Within PBEsol, the (11-20) C₂TaZr surface in R-3m, No. 166 (4.8 Å thick layer) is found to have an average DOS within approximately ±0.2 eV of the Fermi level of 0.499 states/eV per atom.
A sheet of In2TeS was studied in PBE0@PBE, where its calculated energy gap equals 2.74 eV.
Within LDA, Sn4SSe2Te in Pm is found to have a calculated energy gap of 0.41 eV.
Within PET-OMat-S (machine-learned potential), the (110) surface of RbKBrI in P4/mmm (7.1 Å film) is found to have a γ_surf of 0.08 J/m^2.
The (11-20) surface of Ge3Si in P3m1 (8.0 Å film, hydrogen-capped) was studied in PBE, where its calculated energy gap equals 1.40 eV.
the (001) epsilon-FeSi-type nickel monosilicide surface (6.7 Å thick layer) was studied in PW91 (remark: doubtful: the average over energy may be far from the value at the Fermi level itself, and can even change the other way), where its average DOS within approximately ±0.2 eV of the Fermi level equals 0.386 states/eV per atom.
ordered Ta₀.₂₅Nb₀.₇₅ in Fm-3m, No. 225 was studied in r²SCAN+rVV10 (remark: doubtful: it includes the strain energy of another functional's geometry), where its mixing energy relative to Ta and Nb in the Im-3m structure equals 0.633 meV/atom.
RuSiW in P-62m, No. 189 was studied in PBE, where its atomic volume equals 14.2 Å3/atom.
Within LDA (VWN), the (0001) surface of LuAl3 in P63/mmc (4.6 Å film) (remark: doubtful: it includes the strain energy of another functional's geometry) is found to have a γ_surf of 1.36 J/m^2.
O1-NiO2 in P-3m1 was studied in PBE+D3(BJ), where its electron effective mass m* equals 0.81 m_e.
Within SCAN, neutral Vac_Ga (4-fold site) in AlAsGaN in P3m1, No. 156 (32-atom simulation cell) is found to have an average DOS within approximately ±0.4 eV of the Fermi level of 0.129 states/eV per atom.
GaMnNi₂ in I4/mmm, No. 139 was studied in SevenNet-l3i5 (machine-learned potential), where its atomic volume equals 12.1 Å3/atom.
The (11-20) surface of CdZnTe2 in P3m1 (6.6 Å film) was studied in PBE, where its calculated minimum direct energy gap equals 1.998 eV.
Within PBE0@PBE, the (010) CdHgS₃Zn surface in Imm2, No. 44 (4.0 Å thick layer) is found to have a VBM depth below vacuum of 6.64 eV.
Within PBE, neutral Vac_Li (site 2 of 2) in Li₂NbO₆Ta in R3, No. 146 (pure-element reservoirs, 40-atom supercell) (remark: doubtful: it includes the strain energy of another functional's geometry) is found to have a formation enthalpy of 5.14 eV.
BaSr3 in Fm-3m was studied in PBE, where its average DOS within approximately ±0.4 eV of the Fermi level equals 1.449 states/eV per atom.
Within PBE, neutral Sb_Zn in Ge₂MgSb₄Zn in I-4, No. 82 (32-atom simulation cell) is found to have a calculated E_LUMO − E_HOMO of 0.000 eV.
the (110) Cu₂Ni surface in Immm, No. 71 (10.2 Å thick layer) was studied in WC, where its γ_surf equals 2.21 J/m^2.
Pd_Co in CoSi₂ (cobalt disilicide) in R-3m, No. 166 ((111)-oriented, in-plane biaxial strain of -1%, 1 of 8 sites doped) was studied in PBEsol, where its ΔE_sub equals 0.89 eV.
Within PET-OMat-S (machine-learned potential), neutral Ge_Si (site 2 of 2) in ordered Ge₀.₅Si₂.₅N₄ in I-4, No. 82 (pure-element reservoirs, 28-atom supercell) is found to have a formation enthalpy of 2.25 eV.
Within PBE, the (100) GaSeTeTl surface in P4/mbm, No. 127 (4.2 Å thick layer) is found to have a γ_surf of 0.16 J/m^2.
Si₃Sr₅ in Fmmm, No. 69 was studied in PBE, where its average DOS within approximately ±0.4 eV of the Fermi level equals 0.484 states/eV per atom.
Within LDA, TaW in Cmm2, No. 35 is found to have an average DOS within approximately ±0.2 eV of the Fermi level of 0.706 states/eV per atom.
Within HSE06, the (110) surface of β-HgS in F-43m (14.6 Å film) is found to have a VBM depth below vacuum of 6.02 eV. When HgS (phase not stated) is measured, the ionisation energy is 5.9 eV (photoelectric threshold).
Within LDA, a neutral S-on-Mo antisite in MoVS2Se2 in P-6m2 (24-atom cell, from the pure elements) (remark: doubtful: it includes the strain energy of another functional's geometry) is found to have a formation enthalpy of 5.30 eV.
A 2D form of Mg₂SSb₂Se₅ was studied in PBE (remark: doubtful), where its VBM depth below vacuum equals 5.95 eV.
Within HSE06@PBE, neutral Vac_N in a sheet of BN (boron nitride) (32-atom simulation cell) is found to have an electron affinity χ of 2.12 eV.
Within PBE, the (100) rutile titanium(IV) oxide surface (4.6 Å thick layer) is found to have a calculated energy gap of 3.29 eV. Measurements on bulk TiO2 (rutile, P42/mnm) find a band gap of 3.0 eV (bulk).
Bi_Zr in Ba₂O₆TiZr in Fm-3m, No. 225 (1 out of 4) was studied in PW91 (remark: doubtful), where its total spin magnetic moment of the cell equals 0.407 μ_B and its largest on-site spin moment equals 0.079 μ_B.
the (10-10) CNTi₂ surface in R-3m, No. 166 (4.3 Å thick layer) was studied in rev-vdW-DF2, where its work function φ equals 4.52 eV.
Within PBEsol, AuAlTe2 in R3m is found to have a lattice constant a of 4.464 Å and a unit-cell edge length c of 20.98 Å.
Within PBE, the (010) surface of NiCu5 in C2/m (15.1 Å film) (remark: doubtful: it includes the strain energy of another functional's geometry) is found to have a γ_surf of 1.60 J/m^2.